DFT results

Sn<sub>2</sub>Si<sub>7</sub>C (space group P1, #1), -2.4% biaxial strain in the (001) plane; DFT-r2SCAN; longest Si–neighbour distance in the first coordination sphere: 2.562 Å; perpendicular strain ε<sub>⊥</sub> along the (001) normal: 1.243 %